compound, symmetry, functional, remark, "energy of mixing ΔE_mix (reference states: Ti3Sn and Zr3Sn, both in space group Pm-3m) [meV per atom]"
Zr2TiSn, P4/mmm, WC, doubtful: it includes the strain energy of another functional's geometry, 16.51